Calculated properties

According to PBE, 2H-aluminium phosphide has an E_f of -0.63 eV atom⁻¹. Experimentally, AlP (cubic, F-43m) has a formation enthalpy of -0.8519 eV/atom (298 K).
At the PBE+rVV10L level, TiS [P63/mmc] (remark: doubtful: it includes the strain energy of another functional's geometry) shows an E_f of -1.54 eV atom⁻¹. In the lab, it shows a formation enthalpy of -271.96 kJ/mol (NiAs type, 298 K).
According to PET-OMat-S (machine-learned potential), W₂MoSi₆ [C222, orthorhombic] has an E_f of -0.33 eV atom⁻¹.
According to PBEsol, 1T-platinum(IV) selenide [P3̄m1, trigonal] (remark: doubtful: it includes the strain energy of another functional's geometry) has an E_f of -0.40 eV atom⁻¹.
According to PBEsol+D3(BJ), monoclinic KO₃Cl [P2₁/m, monoclinic] has an E_f of -0.86 eV atom⁻¹. In experiments on KO3Cl (P21/m), the formation enthalpy is -95.1 kcal/mol (single crystal, 298 K).
At the PET-MAD-S 1.6 (machine-learned potential) level, In₂Bi [P6̄m2, hexagonal] shows an E_f of 0.05 eV atom⁻¹.
At the r2SCAN level, Ta5Nb3C2N2 [Pm] shows an E_f of -0.82 eV atom⁻¹.
At the PBEsol level, Cd4Zn4Se3Te5 [Pm] shows an E_f of -0.45 eV atom⁻¹.